First-principles data

Crystal & Space group & System & Method & Result \\
\hline
Na3In & Fm-3m & on the lattice of Na3Hg & PBEsol & mean distance to the nearest neighbour 3.285 Å; mean distance from the In site to its 8 nearest neighbours 3.285 Å \\
MgTaO₃ & Pm3̄m & - & MACE-MPA-0 (machine-learned potential) & volume 13 Å³/atom \\
BaZrSb₆ & C2/m & +2.4% (001) biaxial strain & PBE & volume 33 Å³/atom \\
TiMo & Cmmm & +1.2% shear deformation between [100] and [010] & PBE & density of states within about 0.2 eV of the Fermi level 1.225 states/eV per atom; mean Fermi velocity 4.350 10⁵ m/s; energy relative to the unstrained cell 0.328 meV/atom; shear stress 0.585 GPa \\
TiMoSi₄ & Amm2 & +3% (001) biaxial strain & LDA & computed band gap 0.0 eV \\
La₃NiSnO₈ & Cmcm & - & PBE+U & formation energy -2.8 eV/atom \\
TaTiSi₂ & R3̄m & - & LDA & density of states within about 0.2 eV of the Fermi level 0.600 states/eV per atom; mean Fermi velocity 4.041 10⁵ m/s \\
SnSi₄C₅ & I4̄m2 & +1.5% (001) biaxial strain & PBE & lowest optical phonon at the zone centre (negative if imaginary) 142.0 cm⁻¹ \\
zinc silicon nitride & P3m1 & -0.75% (0001) biaxial strain & PBEsol & energy relative to the unstrained cell 1.575 meV/atom; mean in-plane stress, positive in tension -3.104 GPa \\
BaZnOSe & Pm & +3% biaxial strain in the (001) plane, other dimensions held & PBE & mean distance to the nearest neighbour 2.281 Å; shortest distance from Zn to its first shell of neighbours 1.890 Å; longest distance from Zn to its first shell of neighbours 2.019 Å \\
SnCSi2O8 & C2 & - & PBE & lattice constant a 6.569 Å; lattice constant b 6.530 Å; lattice constant c 7.128 Å; density 3.421 g/cm³; mean distance to the nearest neighbour 1.566 Å; β of the conventional cell 90.19 ° \\
Na₂LiS₃ & Amm2 & (001)-plane biaxial strain: +2%, cell clamped out of plane & RPBE & hole mass (harmonic mean over directions) 0.952 m_e \\